Calculations on NiPtCu6 (space group P4/mmm) with LDA (remark: doubtful: it includes the strain energy of another functional's geometry) yield a mixing energy relative to PtCu3 and NiCu3 in the Pm-3m structure of 12.12 meV/atom.